Simulation summary

r2SCAN+rVV10 run on P-6m2 MoP(10-10) on Fm-3m KCl(100) (remark: this method failed a lab check: work of separation) finished: work of separation = 0.327 J/m²